First-principles data

Task: estimate the r²SCAN+rVV10//rev-vdW-DF2 result for C$_{2}$H$_{5}$ on iridium(111) with a Me-amd precoverage of 2.5 per nm² (1.61 nm² cell, Me-amd: N,N'-dimethylacetamidinate) (remark: the same calculation in rev-vdW-DF2 missed its lab check on clean surfaces; the clean surface's cell may differ in width).
Answer: change in adsorption energy from the clean surface (positive if weaker) 0.05 eV

Q: What does HSE06 hybrid DFT give for lithium replacing gallium complexed with lithium in an interstitial position ($\mathrm{Li_{Ga}}$–$\mathrm{Li_{i}}$) in β-Ga$_{2}$O$_{3}$ (charge 0, spin 1/2, on the Ga site with 4 O at a mean 1.84 Å, about C1 symmetry, nucleus: Ga with 4 O at 1.82 to 1.86 Å, 3.31 Å from the atom with the most spin) (remark: a lower, rearranged state exists)?
A: The quadrupole coupling eQVzz/h of ⁶⁹Ga is 16.2 MHz, the field-gradient asymmetry η is 0.60, the net spin on the atom (in its Voronoi cell) is -0.002 electrons, the net s spin on the atom (in its PAW sphere) is -0.001 electrons, the net p spin on the atom (in its PAW sphere) is -0.002 electrons and the net d spin on the atom (in its PAW sphere) is 0.001 electrons.

Q: What does r²SCAN+rVV10 give for the reaction Sb(CH3)3(g) → Sb(CH3)2* + CH3* (dissociative adsorption) at the two atoms of one dimer (bare As and bare As) on clean InAs(001)-(2×4)β2 (the dimer is a top one, 2.96 nm² cell) (remark: not checked against measurements)?
A: The reaction energy (from the separated reactants to the product, at the best site found) is -0.36 eV.

Q: What does r2SCAN meta-GGA give for an ordered alloy with Sb substituting for 1 of 16 Ge atoms in Ge (Fd$\bar{3}$m) (neutral Ge15Sb cell of symmetry R3m, in tension along [111], other stresses relaxed)?
A: The transverse strain (along [1-10], at 15% tensile strain) is -2.0 %, the transverse strain (along [1-10], at 17.5% tensile strain) is -2.1 %, the transverse strain (along [1-10], at 20% tensile strain) is -2.1 % and the transverse strain (along [1-10], at 22.5% tensile strain) is -1.8 %.

Q: What does HSE06 hybrid DFT give for a substitutional zinc impurity complexed with cobalt in an interstitial position ($\mathrm{Zn_{Si}}$–$\mathrm{Co_{i}}$) in c-Si (in its lowest form at each charge) (remark: the spin is unsure)?
A: The transition level above valence band (0/-1) is 0.38 eV, the pressure coefficient of the transition level's height above the valence band (0/-1) is -4 meV/GPa and the pressure coefficient of the transition level's depth below the conduction band (0/-1) is -14 meV/GPa.

Q: What does RPBE give for a single Zn adatom on the Fe(100) surface?
A: The distance to the nearest Fe atom (at the easiest hop's saddle) is 2.57 Å, the height above the clean surface's outermost atom (at the easiest hop's saddle) is 2.27 Å, the Bader charge (at the easiest hop's saddle) is -0.04 e and the magnitude of its Hirshfeld spin moment (at the easiest hop's saddle) is 0.13 μB.

Q: What does r²SCAN ΔSCF on r²SCAN+rVV10 geometries give for a C atom (in a molecule with no bond to the surface; bonded to 3 H and Si; one of 3 alike) of intact adsorbed SiMe3(OH) on amorphous SiO2 with 4.1 OH per nm² (coverage 0.69 per nm²) (remark: its lab check passed, but had no case like this; one small patch, and a learned potential made the glass; the surface is metastable, as it has a lower form)?
A: The core-level C 1s binding energy (from the vacuum level of the adsorbate-free surface, calibrated to one measured line) is 289.42 eV.

Task: estimate the r2SCAN meta-GGA result for a Ga atom (bonded to 4 O; 2.67 Å from the defect) at interstitial H (charge -1; as a hydroxyl; nearest metals Zn at 2.5 Å, Zn at 2.5 Å, In at 2.7 Å, Ga at 2.7 Å and Zn at 3.2 Å) in amorphous indium gallium zinc oxide with an atomic ratio of In:Ga:Zn = 2:1:3 (remark: not checked against measurements; a learned potential made the glass; it may ionize in a larger cell; metals trap two of the electrons, and in HSE06 such forms are almost never as stable as charge +1; without the cell's charged background, about 0.2 eV higher per unit of positive charge; with the core hole its sign may differ).
Answer: initial-state Ga 1s binding-energy shift (relative to its element's mean in the defect-free film) 0.14 eV and initial-state Ga 1s binding-energy shift (relative to the same atom without the defect) -0.02 eV

Task: estimate the r²SCAN on HSE06 geometries result for iron replacing gallium complexed with oxygen replacing nitrogen (FeGa–ON) in wurtzite GaN (charge 0, spin 2, about Cs symmetry, nucleus: Ga with 4 N at 1.92 to 1.96 Å, 3.09 Å from the atom with the most spin, mean of 2 alike).
Answer: quadrupole coupling eQVzz/h of ⁶⁹Ga -5.97 MHz and net spin on the atom (in its Voronoi cell) 0.008 electrons

Q: What does DD-PBE0 on HSE06 geometries give for niobium replacing hafnium complexed with zirconium replacing hafnium (NbHf–ZrHf) in monoclinic HfO$_{2}$ (P2$_{1}$/c) (charge -1, spin 1, about C1 symmetry, nucleus: Nb with 7 O at 2.11 to 2.28 Å, part of the defect and with the most spin) (remark: transition-metal guests' couplings missed their lab check; much of the isotropic part may be the PAW potential's error; the PAW potential put a test molecule's isotropic part far off; the orbital term is left out, and may be large)?
A: The isotropic ⁹³Nb hyperfine coupling a is -246 MHz.

Q: What does r²SCAN on HSE06 geometries give for boron replacing carbon complexed with chlorine replacing carbon (BC–ClC) in 4H-SiC (P6$_{3}$mc) (4H polytype, charge -1, spin 1/2, on the hexagonal site of C and the quasi-cubic site of C, about C1 symmetry, nucleus: B with 4 Si at 1.86 to 1.93 Å, part of the defect, 5.34 Å from the atom with the most spin)?
A: The quadrupole coupling eQVzz/h of ¹¹B is -0.38 MHz and the net spin on the atom (in its Voronoi cell) is 0.002 electrons.

Task: estimate the r²SCAN+rVV10 result for the band of the antisymmetric C-H stretch of CH3 bonded to Si (6 modes per cell) at the reacting site after the step N-H* + SiMe3(NMe2) → N-SiMe3* + HNMe2 on amorphous Si3N4 with 4.3 NH2 and 4.3 NH per nm² (1.2 nm² cell) (remark: not checked against measurements; one small patch, and a learned potential made the glass; the product may have lower forms).
Answer: infrared intensity (per cell, field normal to the surface) 34 km/mol

Q: What does ωB97X-D3(BJ) give for the gas-phase reaction WF6 + Si(NH2)(OSiH3)3 → W(NH2)F5 + SiF(OSiH3)3 (second reactant: a molecular model of an amino group on oxide; surface modeled: silicon oxynitride)?
A: The transition-state entropy at 298 K and 1 bar (relative to the separated reactants, singlet path, step 1 of 2) is -220.2 J/(mol K) and the zero-point contribution to the transition-state enthalpy (relative to the separated reactants, singlet path, step 1 of 2) is 13.3 kJ/mol.

Task: estimate the r2SCAN meta-GGA result for Rh$_{2}$Si (Pnma) (Co2Si-type structure, axes b < a < c, in shear on (010) along [100], other stresses relaxed).
Answer: shear modulus (at small strain) 137 GPa

Task: estimate the optB88-vdW//rev-vdW-DF2 result for Si$_{2}$H$_{6}$* on Ni/Si-terminated NiSi(111) bearing 1.3 pre-adsorbed N,N′-diisopropylacetamidinate (iPr-amd) ligands per nm² (1.54 nm² cell, iPr-amd: N,N'-diisopropylacetamidinate) (remark: the same calculation in rev-vdW-DF2 missed its lab check on clean surfaces; an adsorbed state may be short-lived).
Answer: adsorption energy (negative if bound) -0.59 eV

Task: estimate the r2SCAN meta-GGA result for hydrogen interstitial defect in a-Sn-Zn-O, Sn/Zn = 1/2 (charge -1, with H bonded to Zn at 1.66 Å, Zn at 1.87 Å, and 2.55 Å from the nearest O) (remark: a learned potential made the glass; this method's wavenumbers just missed their lab check).
Answer: highest harmonic wavenumber of H 1534 cm-1 and Bader charge of H -0.47 e

Task: estimate the r²SCAN+rVV10 result for the reaction GeH4(g) → GeH3* + H* (dissociative adsorption; GeH3 goes to the Ga atom and H to the Sb atom) at two bonded surface atoms (bare Ga and bare Sb) on clean GaSb (110) facet (1.58 nm² cell) (remark: this method missed its lab check on barriers).
Answer: activation barrier (from the adsorbed state) 1.01 eV, transition-state energy (relative to the separated reactants) 0.67 eV, reverse barrier 0.72 eV and overall barrier (largest rise from any state to a later one) 1.01 eV

Task: estimate the GGA-PBEsol result for the amorphous phase of Ru$_{65}$W$_{35}$ (melt-quenched) (remark: a learned potential made the glass).
Answer: density 14.9 g/cm³

Task: estimate the r2SCAN meta-GGA result for an In atom (with a share of the trapped electrons; neighbours O at 2.09, 2.10 and 2.11 Å; nearest metal In at 2.74 Å; 2.12 Å from the defect) at an O vacancy (charge 0; the missing O was bonded to 3 In and 1 Zn; nearest metals In at 1.8 Å, In at 2.1 Å, Zn at 2.4 Å, In at 2.4 Å and Ga at 2.9 Å) in amorphous In-Ga-Zn oxide (In:Ga:Zn = 3:1:1) (remark: such values missed their lab check, which had only other elements; a learned potential made the glass).
Answer: quadrupole coupling C_Q of ¹¹⁵In 252 MHz and field-gradient asymmetry η 0.36

Q: What does LAK on r²SCAN geometries give for a Ga atom (bonded to 5 O; 2.99 Å from the defect) at an O vacancy with two H 4.2 and 7.2 Å away (charge +2; as one H on metal and a hydroxyl; the missing O was bonded to 3 Ga; the metals nearest to the vacant site are Ga at 1.9 Å, Ga at 2.2 Å, Ga at 2.3 Å, Ga at 3.0 Å and Ga at 3.0 Å) in amorphous indium gallium oxide with an atomic In:Ga ratio of 1:5 (remark: such values missed their lab check; a learned potential made the glass)?
A: The quadrupole coupling C_Q of ⁷¹Ga is -7.6 MHz.

Q: What does G0W0@ωB97X-D3(BJ)//ωB97X-D3(BJ) give for gaseous TaFCl4 (name: tetrachlorofluorotantalum) (remark: not checked against measurements)?
A: The binding energy of occupied level 1 (counted from the highest, with levels of like energy grouped) is 11.7 eV, the binding energy of occupied level 2 (counted from the highest, with levels of like energy grouped) is 12.5 eV, the binding energy of occupied level 3 (counted from the highest, with levels of like energy grouped) is 12.6 eV, the binding energy of occupied level 4 (counted from the highest, with levels of like energy grouped) is 12.9 eV, the binding energy of occupied level 5 (counted from the highest, with levels of like energy grouped) is 13.5 eV and the binding energy of occupied level 6 (counted from the highest, with levels of like energy grouped) is 13.6 eV.

Q: What does one-shot HSE06 on r²SCAN+rVV10 orbitals and geometries give for a self-supporting (110)-cut sheet of tetragonal anatase (I41/amd) TiO$_{2}$ made up of 12 layers of cations (with 1 HF taken up on each face per 25 Å² cell) (remark: not checked against measurements; these methods wrongly put other TiO2 phases below rutile)?
A: The energy relative to the bulk rutile (P42/mnm) phase and free HF at 0 K is -78.2 meV per cation and the energy of the crystal that it was cut from relative to the bulk rutile (P42/mnm) phase is -90.5 meV per cation.

Q: What does ωB97M-V/SMD//B3LYP-D4 give for the wet-etch step in which aqueous OH⁻ breaks the In-As bond of the InAs cluster model In(OH)$_{2}$(H$_{2}$O)-AsH$_{2}$ (2 further explicit waters, etchant at 1 mol/L, hydrolysis) (remark: this method missed its lab check; no saddle was found, so a constrained structure stands in for it; includes the metal's uptake of water; the metal may hold too few waters)?
A: The electronic energy of the first transition state relative to the separated reactants (In-O forms and In-As breaks) is 2.7 kJ/mol.

Q: What does r²SCAN with a full core hole give for an O atom (of a hydroxyl; neighbours Zn at 1.98 Å (which has 4 O), Zn at 2.05 Å (4 O), Zn at 2.08 Å (4 O); H at 0.997 Å; 1.0 Å from the defect) at interstitial H (charge +1; as a hydroxyl; nearest metals Zn at 2.4 Å, Zn at 2.4 Å, Zn at 2.5 Å, Ga at 2.6 Å and Zn at 2.6 Å) in amorphous indium gallium zinc oxide with an atomic ratio of In:Ga:Zn = 1:3:6 (1 eV broadening, energy scale calibrated to ZnO's measured peak) (remark: not checked against measurements; a learned potential made the glass)?
A: The peak cross-section of the O K-edge absorption (1st of 3 peaks) is 1.02 Mb, the peak cross-section of the O K-edge absorption (2nd of 3 peaks) is 1.47 Mb and the peak cross-section of the O K-edge absorption (3rd of 3 peaks) is 0.46 Mb.